formula; space group; case; functional; remark; result
cubic cadmium(II) telluride; -; tungsten on the cadmium site, 1 out of 16; r2SCAN meta-GGA; -; calculated gap between filled and empty levels 0.000 eV
TiVS3; P21/m; antimony on the sulfur site (4-fold site), 1 out of 18; BEEF-vdW; doubtful: it includes the strain energy of another functional's geometry; substitution energy 2.5 eV
(100) TaPd3 surface; Pmmn; 11.3 Å slab; r²SCAN+SOC; -; density of states within about 0.2 eV of the Fermi level 0.498 states/eV per atom
ordered Sc2AgIn0.5Al0.5; R-3m; neutral antisite silver on the scandium sublattice (next to 4 Ag, 3 Al, 1 In and 6 Sc), 32-atom supercell, referenced to the pure elements; MACE-MPA-0 (machine-learned potential); -; formation energy 0.8 eV